Relaxed structures from a DFT study of Ag substituting for Rh at the Σ3 (111)[1-10] symmetric tilt grain boundary in CsCl-type RhAl

They can include metastable forms and reference structures, such as a clean host or a free molecule. Learned potentials proposed many of the starting structures, and made any amorphous part.

A periodic cell (AgAl64Rh63), relaxed in r2SCAN:
128
Lattice="11.9142 0 0 0 11.9142 0 0 0 11.9142" pbc="T T T"
Rh 2.977 0 0.001
Rh 5.956 0 0
Rh 8.935 0 0
Ag 11.913 0 0
Rh 2.979 2.98 0
Rh 5.955 2.981 0
Rh 8.932 2.981 0
Rh 11.912 2.978 0
Rh 2.978 5.957 0.001
Rh 5.956 5.957 0
Rh 8.933 5.957 0
Rh 11.913 5.957 0
Rh 2.979 8.934 0
Rh 5.956 8.934 0.001
Rh 8.932 8.934 0
Rh 11.913 8.937 0
Al 1.522 1.523 1.524
Al 4.469 1.486 1.486
Al 7.443 1.486 1.487
Al 10.389 1.523 1.524
Al 1.485 4.47 1.487
Al 4.467 4.469 1.49
Al 7.444 4.469 1.49
Al 10.426 4.47 1.487
Al 1.485 7.445 1.487
Al 4.467 7.446 1.49
Al 7.444 7.446 1.49
Al 10.426 7.445 1.487
Al 1.522 10.392 1.524
Al 4.469 10.428 1.487
Al 7.442 10.428 1.487
Al 10.389 10.392 1.524
Rh 2.978 0 2.98
Rh 5.956 0 2.981
Rh 8.933 0 2.98
Rh 11.912 0 2.978
Rh 2.986 2.988 2.988
Rh 5.956 2.979 2.979
Rh 8.925 2.988 2.988
Rh 11.913 2.98 2.98
Rh 2.977 5.957 2.979
Rh 5.955 5.957 2.977
Rh 8.934 5.957 2.979
Rh 11.913 5.957 2.98
Rh 2.986 8.927 2.988
Rh 5.956 8.936 2.979
Rh 8.925 8.927 2.988
Rh 11.913 8.934 2.98
Al 1.484 1.486 4.471
Al 4.467 1.489 4.469
Al 7.444 1.489 4.469
Al 10.427 1.486 4.471
Al 1.488 4.469 4.469
Al 4.469 4.471 4.471
Al 7.442 4.471 4.471
Al 10.423 4.469 4.469
Al 1.488 7.446 4.469
Al 4.469 7.444 4.471
Al 7.442 7.444 4.471
Al 10.423 7.446 4.469
Al 1.485 10.428 4.471
Al 4.467 10.425 4.469
Al 7.444 10.425 4.469
Al 10.427 10.428 4.471
Rh 2.979 0 5.957
Rh 5.956 0 5.957
Rh 8.932 0 5.957
Rh 11.913 0 5.957
Rh 2.977 2.979 5.957
Rh 5.955 2.978 5.957
Rh 8.934 2.979 5.958
Rh 11.912 2.981 5.957
Rh 2.976 5.957 5.958
Rh 5.956 5.957 5.957
Rh 8.936 5.957 5.957
Rh 11.913 5.957 5.957
Rh 2.977 8.936 5.957
Rh 5.956 8.937 5.958
Rh 8.934 8.936 5.958
Rh 11.913 8.934 5.958
Al 1.484 1.486 7.444
Al 4.467 1.489 7.446
Al 7.444 1.489 7.446
Al 10.427 1.486 7.444
Al 1.488 4.469 7.446
Al 4.469 4.471 7.444
Al 7.442 4.471 7.444
Al 10.423 4.469 7.446
Al 1.488 7.446 7.446
Al 4.469 7.444 7.444
Al 7.442 7.444 7.444
Al 10.423 7.446 7.446
Al 1.484 10.428 7.444
Al 4.467 10.425 7.446
Al 7.444 10.425 7.446
Al 10.427 10.428 7.444
Rh 2.978 0 8.935
Rh 5.956 0 8.934
Rh 8.933 0 8.935
Rh 11.913 0 8.937
Rh 2.986 2.988 8.927
Rh 5.956 2.979 8.936
Rh 8.925 2.987 8.927
Rh 11.913 2.98 8.935
Rh 2.977 5.957 8.936
Rh 5.956 5.957 8.938
Rh 8.934 5.957 8.936
Rh 11.913 5.957 8.935
Rh 2.986 8.927 8.927
Rh 5.955 8.936 8.936
Rh 8.925 8.927 8.927
Rh 11.913 8.934 8.935
Al 1.522 1.523 10.391
Al 4.469 1.486 10.428
Al 7.442 1.486 10.428
Al 10.389 1.523 10.391
Al 1.485 4.47 10.428
Al 4.467 4.469 10.425
Al 7.444 4.469 10.425
Al 10.426 4.47 10.428
Al 1.485 7.445 10.428
Al 4.467 7.446 10.425
Al 7.444 7.446 10.425
Al 10.426 7.445 10.428
Al 1.522 10.392 10.391
Al 4.469 10.428 10.428
Al 7.442 10.428 10.429
Al 10.389 10.392 10.391

A periodic cell (AgAl56Rh55), relaxed in r2SCAN with the first 20 atoms held:
112
Lattice="8.4246 0 0 4.2123 7.2959 0 0 0 24.8671" pbc="T T T"
Rh 2.106 1.216 0
Rh 6.318 1.216 0
Rh 4.212 4.864 0
Rh 8.425 4.864 0
Al 0 0 1.223
Al 4.212 0 1.223
Al 2.106 3.648 1.223
Al 6.318 3.648 1.223
Rh 4.212 2.432 1.934
Rh 8.425 2.432 1.934
Rh 6.318 6.08 1.934
Rh 10.531 6.08 1.934
Rh 4.212 2.432 22.933
Rh 8.425 2.432 22.933
Rh 6.318 6.08 22.933
Rh 10.531 6.08 22.933
Al 0 0 23.644
Al 4.212 0 23.644
Al 2.106 3.648 23.644
Al 6.318 3.648 23.644
Al 2.106 1.215 2.704
Al 6.319 1.215 2.704
Al 4.212 4.864 2.704
Al 8.425 4.864 2.7
Rh 2.106 3.647 3.671
Rh 6.319 3.647 3.671
Rh 4.212 7.295 3.673
Rh 8.425 7.294 3.671
Al 4.212 2.43 4.464
Al 8.425 2.429 4.47
Al 6.317 6.079 4.47
Al 10.532 6.079 4.47
Rh 2.106 1.213 5.349
Rh 6.319 1.213 5.349
Rh 4.212 4.862 5.349
Rh 8.424 4.861 5.342
Al 2.106 3.644 6.202
Al 6.319 3.644 6.202
Al 4.212 7.292 6.205
Al 8.425 7.292 6.202
Rh 4.212 2.428 7.045
Rh 8.425 2.428 7.062
Rh 6.319 6.075 7.062
Rh 10.53 6.075 7.061
Al 2.105 1.21 7.941
Al 6.319 1.21 7.941
Al 4.212 4.86 7.941
Al 8.425 4.859 7.91
Rh 4.212 0 8.737
Rh 2.111 3.639 8.737
Rh 6.314 3.639 8.737
Rh 4.212 7.291 8.742
Al 4.212 2.426 9.636
Al 8.425 2.402 9.701
Al 6.297 6.086 9.7
Al 10.552 6.086 9.7
Rh 8.425 4.858 10.415
Rh 2.131 1.223 10.496
Rh 6.294 1.224 10.496
Rh 4.212 4.83 10.496
Al 6.396 3.687 11.183
Al 10.452 3.687 11.183
Al 8.424 7.198 11.183
Al 4.212 7.29 11.202
Ag 4.212 2.428 12.434
Rh 8.425 2.454 12.434
Rh 6.34 6.064 12.434
Rh 10.509 6.064 12.433
Al 6.397 3.687 13.684
Al 10.453 3.687 13.684
Al 8.425 7.198 13.684
Al 4.213 7.29 13.665
Rh 2.131 1.224 14.371
Rh 6.294 1.224 14.371
Rh 4.213 4.83 14.371
Rh 8.425 4.858 14.452
Al 4.212 2.426 15.231
Al 8.425 2.402 15.166
Al 6.297 6.086 15.167
Al 10.552 6.086 15.167
Rh 4.212 0 16.13
Rh 2.111 3.639 16.13
Rh 6.314 3.64 16.13
Rh 4.213 7.291 16.125
Al 2.106 1.21 16.926
Al 6.319 1.21 16.926
Al 4.213 4.861 16.925
Al 8.425 4.859 16.957
Rh 4.212 2.428 17.822
Rh 8.425 2.428 17.805
Rh 6.319 6.075 17.806
Rh 10.53 6.075 17.805
Al 2.106 3.645 18.665
Al 6.319 3.645 18.665
Al 4.212 7.293 18.662
Al 8.425 7.292 18.665
Rh 2.106 1.213 19.518
Rh 6.319 1.213 19.517
Rh 4.212 4.862 19.518
Rh 8.425 4.862 19.525
Al 4.212 2.43 20.403
Al 8.425 2.429 20.397
Al 6.317 6.079 20.397
Al 10.532 6.079 20.397
Rh 2.106 3.647 21.195
Rh 6.319 3.647 21.196
Rh 4.212 7.295 21.195
Rh 8.425 7.294 21.195
Al 2.106 1.215 22.163
Al 6.319 1.215 22.163
Al 4.212 4.864 22.163
Al 8.425 4.864 22.166

A periodic cell (AgAl56Rh55), relaxed in r2SCAN with the first 20 atoms held:
112
Lattice="8.4246 0 0 4.2123 7.2959 0 0 0 24.8671" pbc="T T T"
Rh 2.106 1.216 0
Rh 6.318 1.216 0
Rh 4.212 4.864 0
Rh 8.425 4.864 0
Al 0 0 1.223
Al 4.212 0 1.223
Al 2.106 3.648 1.223
Al 6.318 3.648 1.223
Rh 4.212 2.432 1.934
Rh 8.425 2.432 1.934
Rh 6.318 6.08 1.934
Rh 10.531 6.08 1.934
Rh 4.212 2.432 22.933
Rh 8.425 2.432 22.933
Rh 6.318 6.08 22.933
Rh 10.531 6.08 22.933
Al 0 0 23.644
Al 4.212 0 23.644
Al 2.106 3.648 23.644
Al 6.318 3.648 23.644
Al 2.106 1.216 2.713
Al 6.318 1.217 2.708
Al 4.214 4.863 2.708
Al 8.423 4.863 2.708
Rh 0.001 -0.001 3.674
Rh 4.212 0 3.673
Rh 2.106 3.647 3.674
Rh 6.319 3.647 3.671
Al 4.212 2.43 4.481
Al 8.425 2.43 4.481
Al 6.319 6.079 4.481
Al 10.531 6.079 4.466
Rh 6.319 1.225 5.346
Rh 4.223 4.856 5.347
Rh 8.415 4.856 5.347
Rh 2.106 1.215 5.357
Al 2.106 3.646 6.209
Al 6.319 3.645 6.22
Al 4.213 7.293 6.21
Al 8.425 7.293 6.209
Rh 10.531 6.077 7.017
Rh 4.204 2.423 7.079
Rh 8.433 2.423 7.079
Rh 6.319 6.087 7.079
Al 6.319 1.213 7.932
Al 4.213 4.859 7.932
Al 8.424 4.859 7.932
Al 2.106 1.212 8.004
Rh 10.531 3.65 8.741
Rh 4.208 7.289 8.743
Rh 8.43 7.289 8.742
Rh 6.319 3.643 8.752
Al 10.531 6.074 9.636
Al 4.168 2.401 9.732
Al 8.47 2.402 9.732
Al 6.319 6.124 9.73
Rh 6.319 1.226 10.471
Rh 4.226 4.85 10.471
Rh 8.411 4.851 10.472
Al 6.318 3.642 11.214
Al 10.531 3.773 11.189
Al 8.539 7.224 11.189
Al 12.522 7.223 11.19
Ag 2.105 1.21 11.407
Rh 10.53 6.075 12.443
Rh 4.303 2.48 12.495
Rh 8.333 2.482 12.495
Rh 6.318 5.971 12.498
Al 2.106 3.639 13.652
Al 6.318 3.641 13.677
Al 4.214 7.29 13.652
Al 8.422 7.29 13.652
Rh 2.106 1.209 14.357
Rh 6.318 1.206 14.39
Rh 4.209 4.859 14.39
Rh 8.427 4.859 14.391
Al 4.212 2.426 15.163
Al 8.424 2.426 15.163
Al 6.318 6.073 15.163
Al 10.53 6.073 15.156
Rh 2.106 3.637 16.115
Rh 6.318 3.642 16.13
Rh 4.216 7.293 16.115
Rh 8.42 7.293 16.115
Al 2.106 1.211 16.922
Al 6.318 1.21 16.924
Al 4.211 4.859 16.924
Al 8.425 4.859 16.924
Rh 4.212 2.427 17.8
Rh 8.424 2.428 17.8
Rh 6.318 6.075 17.801
Rh 10.53 6.075 17.797
Al 2.106 3.644 18.655
Al 6.318 3.644 18.661
Al 4.212 7.293 18.655
Al 8.424 7.293 18.655
Rh 2.106 1.214 19.512
Rh 6.318 1.212 19.512
Rh 4.211 4.863 19.512
Rh 8.426 4.862 19.512
Al 4.212 2.43 20.392
Al 8.424 2.43 20.393
Al 6.318 6.078 20.392
Al 10.531 6.078 20.393
Rh 2.106 3.647 21.192
Rh 6.318 3.647 21.193
Rh 4.212 7.295 21.192
Rh 8.424 7.295 21.192
Al 2.106 1.216 22.16
Al 6.319 1.215 22.16
Al 4.212 4.864 22.16
Al 8.425 4.864 22.16

A slab (AgAl56Rh55), relaxed in r2SCAN with the first 20 atoms held:
112
Lattice="8.4246 0 0 4.2123 7.2959 0 0 0 36.31" pbc="T T F"
Rh 4.208 2.438 16.63
Rh 8.42 2.438 16.63
Rh 6.314 6.086 16.63
Rh 10.526 6.086 16.63
Al 4.208 0.006 17.323
Al 8.421 0.006 17.323
Al 6.314 3.654 17.323
Al 10.527 3.654 17.323
Rh 2.102 1.222 18.542
Rh 6.314 1.222 18.542
Rh 4.208 4.87 18.542
Rh 8.42 4.87 18.542
Al 4.208 0.006 19.759
Al 8.421 0.006 19.759
Al 6.314 3.654 19.759
Al 10.527 3.654 19.759
Rh 4.208 2.438 20.448
Rh 8.42 2.438 20.448
Rh 6.314 6.086 20.448
Rh 10.526 6.086 20.448
Rh 8.42 2.458 6.524
Rh 6.332 6.075 6.524
Rh 10.508 6.075 6.524
Al 8.42 0.006 7.088
Al 6.324 3.66 7.169
Al 10.515 3.66 7.169
Al 8.42 7.289 7.17
Rh 2.126 1.235 8.085
Rh 6.289 1.235 8.085
Rh 4.207 4.841 8.083
Rh 8.42 4.869 8.119
Al 4.207 2.437 8.775
Al 8.42 2.435 8.904
Al 6.312 6.086 8.904
Al 10.528 6.086 8.904
Rh 4.207 0.017 9.799
Rh 8.42 0.005 9.817
Rh 2.111 3.647 9.799
Rh 6.303 3.647 9.799
Al 2.105 1.223 10.591
Al 6.31 1.223 10.591
Al 4.207 4.864 10.59
Al 8.42 4.869 10.6
Rh 4.207 2.437 11.494
Rh 8.42 2.442 11.502
Rh 6.318 6.083 11.501
Rh 10.522 6.083 11.501
Al 4.207 0.007 12.32
Al 8.42 0.005 12.324
Al 6.311 3.651 12.32
Al 10.528 3.651 12.32
Rh 2.1 1.22 13.198
Rh 6.315 1.22 13.198
Rh 4.208 4.871 13.198
Rh 8.42 4.869 13.206
Al 4.208 2.437 14.066
Al 8.42 2.437 14.075
Al 6.314 6.085 14.075
Al 10.526 6.085 14.075
Rh 4.208 0.007 14.877
Rh 8.42 0.005 14.879
Rh 6.312 3.652 14.878
Rh 10.527 3.652 14.878
Al 2.102 1.222 15.833
Al 6.314 1.222 15.833
Al 4.208 4.869 15.833
Al 8.42 4.87 15.835
Al 2.101 1.221 21.247
Al 6.315 1.221 21.247
Al 4.208 4.871 21.247
Al 8.42 4.87 21.244
Rh 4.208 0.002 22.203
Rh 8.42 0.005 22.203
Rh 6.316 3.654 22.203
Rh 10.524 3.654 22.203
Al 4.208 2.437 22.993
Al 8.42 2.434 23.013
Al 6.312 6.086 23.014
Al 10.528 6.086 23.014
Rh 2.101 1.22 23.88
Rh 6.314 1.22 23.88
Rh 4.208 4.869 23.88
Rh 8.42 4.868 23.88
Al 4.208 0.002 24.755
Al 8.42 0.004 24.758
Al 6.316 3.654 24.755
Al 10.524 3.654 24.755
Rh 4.208 2.436 25.555
Rh 8.42 2.429 25.592
Rh 6.308 6.087 25.592
Rh 10.532 6.087 25.592
Al 2.099 1.218 26.491
Al 6.317 1.218 26.491
Al 4.208 4.871 26.491
Al 8.42 4.867 26.459
Rh 8.42 0.004 27.287
Rh 6.317 3.654 27.266
Rh 10.522 3.654 27.266
Rh 8.42 7.295 27.265
Al 4.208 2.435 28.104
Al 8.42 2.43 28.331
Al 6.309 6.086 28.33
Al 10.531 6.086 28.33
Rh 8.42 4.868 28.937
Rh 2.106 1.222 29.002
Rh 6.309 1.222 29.002
Rh 4.208 4.863 29.003
Al 8.42 0.003 29.827
Al 6.393 3.696 29.865
Al 10.446 3.696 29.865
Al 8.42 7.209 29.864
Ag 4.207 2.437 30.667

A slab (AgAl56Rh55), relaxed in r2SCAN with the first 20 atoms held:
112
Lattice="8.4246 0 0 4.2123 7.2959 0 0 0 36.31" pbc="T T F"
Rh 4.208 2.438 16.63
Rh 8.42 2.438 16.63
Rh 6.314 6.086 16.63
Rh 10.526 6.086 16.63
Al 4.208 0.006 17.323
Al 8.421 0.006 17.323
Al 6.314 3.654 17.323
Al 10.527 3.654 17.323
Rh 2.102 1.222 18.542
Rh 6.314 1.222 18.542
Rh 4.208 4.87 18.542
Rh 8.42 4.87 18.542
Al 4.208 0.006 19.759
Al 8.421 0.006 19.759
Al 6.314 3.654 19.759
Al 10.527 3.654 19.759
Rh 4.208 2.438 20.448
Rh 8.42 2.438 20.448
Rh 6.314 6.086 20.448
Rh 10.526 6.086 20.448
Ag 4.208 2.439 6.316
Rh 8.42 2.43 6.499
Rh 6.306 6.091 6.499
Rh 10.534 6.091 6.499
Al 8.42 0.006 7.102
Al 6.391 3.698 7.161
Al 10.449 3.698 7.161
Al 8.42 7.213 7.162
Rh 2.14 1.244 8.055
Rh 6.275 1.244 8.055
Rh 4.208 4.825 8.053
Rh 8.42 4.87 8.117
Al 4.208 2.437 8.936
Al 8.42 2.423 8.886
Al 6.302 6.092 8.887
Al 10.538 6.092 8.887
Rh 4.208 0.011 9.796
Rh 8.42 0.005 9.789
Rh 6.309 3.651 9.796
Rh 10.531 3.651 9.796
Al 2.102 1.221 10.584
Al 6.314 1.221 10.584
Al 4.208 4.869 10.583
Al 8.42 4.869 10.605
Rh 4.208 2.438 11.514
Rh 8.42 2.438 11.495
Rh 6.315 6.085 11.494
Rh 10.526 6.085 11.494
Al 4.208 0.005 12.321
Al 8.42 0.005 12.318
Al 6.314 3.653 12.322
Al 10.526 3.653 12.322
Rh 2.1 1.22 13.195
Rh 6.316 1.22 13.195
Rh 4.208 4.871 13.195
Rh 8.42 4.87 13.203
Al 4.208 2.437 14.08
Al 8.42 2.436 14.074
Al 6.313 6.086 14.074
Al 10.528 6.086 14.074
Rh 4.208 0.005 14.876
Rh 8.42 0.005 14.876
Rh 6.314 3.653 14.876
Rh 10.526 3.653 14.876
Al 2.101 1.221 15.834
Al 6.314 1.221 15.834
Al 4.208 4.87 15.834
Al 8.42 4.87 15.837
Al 2.102 1.222 21.247
Al 6.314 1.222 21.247
Al 4.208 4.87 21.247
Al 8.42 4.87 21.247
Rh 4.208 0.006 22.202
Rh 8.42 0.005 22.201
Rh 6.314 3.653 22.202
Rh 10.526 3.653 22.201
Al 4.208 2.438 23.013
Al 8.42 2.438 23.013
Al 6.314 6.086 23.013
Al 10.526 6.086 23.013
Rh 2.102 1.222 23.878
Rh 6.314 1.222 23.878
Rh 4.208 4.87 23.878
Rh 8.42 4.87 23.877
Al 4.208 0.006 24.753
Al 8.42 0.006 24.753
Al 6.314 3.654 24.753
Al 10.526 3.654 24.753
Rh 4.208 2.438 25.588
Rh 8.42 2.438 25.588
Rh 6.314 6.086 25.588
Rh 10.526 6.086 25.588
Al 2.102 1.222 26.476
Al 6.314 1.222 26.476
Al 4.208 4.87 26.476
Al 8.42 4.87 26.476
Rh 4.208 0.007 27.26
Rh 8.42 0.007 27.26
Rh 6.314 3.655 27.26
Rh 10.526 3.655 27.26
Al 4.208 2.439 28.317
Al 8.42 2.439 28.317
Al 6.314 6.087 28.317
Al 10.526 6.087 28.317
Rh 2.102 1.224 28.96
Rh 6.314 1.224 28.96
Rh 4.208 4.872 28.96
Rh 8.42 4.872 28.96
Al 4.208 0.007 29.818
Al 8.42 0.007 29.818
Al 6.314 3.654 29.818
Al 10.526 3.654 29.818
